First-principles data

B3LYP-D4/C-PCM with no outer waters gives [Sb(C4H4O6)(OH)4]⁻ dissolved in water (octahedral, singlet, ligand bound by 1 alcohol O and 1 carboxyl O, protonated at alcohol O and carboxyl O; ligand, in any protonation state: L-tartrate) an interatomic distance between Sb and the ligand's alcohol O of 2.012 angstrom, a Sb–O coordination distance for the bound carboxyl group of 2.121 angstrom, a shortest antimony–hydroxide bond length of 1.984 angstrom and a longest Sb–OH bond of 2.022 angstrom.

DFT (r2SCAN) gives an O atom (bonded to 2 In and 1 Ga; 1.83 Å from the defect) at interstitial H (charge +1; as a hydroxyl; nearest metals Ga at 2.6 Å, In at 2.6 Å, In at 2.8 Å, In at 3.0 Å and In at 3.3 Å) in a-InGaZnO (In:Ga:Zn = 4:1:1) (remark: such values missed their lab check; a learned potential made the glass; the structure isn't a minimum in HSE06; includes a lasting rearrangement of the glass; the sign means little, as η is near 1) a ¹⁷O NMR quadrupolar coupling parameter C_Q of -3.74 MHz and an EFG asymmetry parameter η of 0.93.

DFT (PBEsol) predicts that Zn/La co-doped SrHfO3 perovskite (1 Zn replacing Hf and 2 La replacing Sr per 8 f.u.) (stress-free P1 cell, most stable ordering found, pseudocubic frame with a ≤ b ≤ c) (remark: the same calculation in PBEsol on the r2SCAN+rVV10 structure missed its lab check) has a high-frequency dielectric constant along a of 4.52, a b-axis optical permittivity of 4.58 and a clamped-ion dielectric constant in the c direction of 4.57.

r²SCAN+rVV10 gives (001)-oriented polar orthorhombic ZrO2 (space group Pca2_1) between short-circuited (110)-oriented aluminum electrodes (8 cation planes thick, fcc Al strained to fit the film, abrupt single-domain model, polarization counted from cubic fluorite, polarized from bottom to top, with one O moved from the film's outermost layer into the electrode at the top interface, one per 80 Å², neutral cell, planes counted from the interface that the polarization points away from) (remark: not checked against measurements; the electrode is strained by up to 6.5%; an electrode reconstructed) a Fermi-level-referenced band shift from the defect at cation plane 7 of -0.07 eV and a Fermi-level-referenced band shift from the defect at cation plane 8 of -0.03 eV.